Compound & Space group & Method & Electrical resistivity at 300 K [micro-ohm cm] \\
\hline
LaCu & Pnma, No. 62 & r2SCAN & 86.0 \\